Computed values

Compound	Space group	Theory	Remark	Magnetic moment [μB per atom]
cesium copper tribromide	I4/mmm	HSEsol	-	0.00
Li2MnCl4	Fd-3m	r2SCAN+rVV10	-	0.00
RuAl₆	Cmcm	GGA-PBE	-	0.00
Mn3FeO7(OH)	Cm	r²SCAN	-	0.15
LiNi₃H₅	Cmcm	r²SCAN	-	0.00
Mn₂Fe₂O₅F₃	Amm2	r2SCAN+U	the magnetic order is undecided	0.25
K₄Nb₄V₂O₁₇	Cm	r²SCAN	-	0.00
NiPdF₄	P4̄2₁m	r²SCAN	-	0.00
Li₂MnSb	Fm3̄m	GGA-PBE	-	1.10
HgPtF6	R-3m	HSE	-	0.00
CaCuBi	P6₃mc	r2SCAN+rVV10	-	0.00
V₂SI₂	P3̄m1	r2SCAN+rVV10	-	0.00
KCo2Te2	I4/mmm	r²SCAN	the magnetic order is undecided	0.00
V₂ZnC MAX phase	-	GGA-PBE	-	0.00
CsCuZrTe₃	Cmcm	r2SCAN+rVV10	-	0.00
potassium cyanate	R3m	r²SCAN	-	0.00
Na₂MnF₅	C2/c	r2SCAN+U	-	0.00
RbCd₃RhO₅	P2/m	r²SCAN	-	0.00
Mn2MoO4	Fd-3m	r²SCAN	-	1.14
RbCrHfF₇	Cmcm	r2SCAN+U	the magnetic order is undecided	0.00
CoTi₂S₄	C2/m	r²SCAN	-	0.00
KNiMnOF₅	Imm2	r2SCAN+U	-	0.56
ScWC₂	P6₃/mmc	GGA-PBE	-	0.00
Be2OF2	P-6m2	r²SCAN	-	0.00
TaV₄P₅	P6̄m2	r²SCAN	-	0.00
Li₅V₄O₉	P1	r2SCAN+U	the magnetic order is undecided	0.00
LuB₃O₆	Cc	GGA-PBE	-	0.00
LuCuSe₂	P4̄2₁m	r2SCAN+D4	-	0.00
thorium monotelluride	Fm3̄m	r2SCAN+rVV10	-	0.00
V₂SiO₄	Fd3̄m	GGA-PBE	-	0.86
Th₂AsI₂	R3̄m	GGA-PBE	-	0.00
cesium cadmium bromide	Pm3̄m	GGA-PBE	-	0.00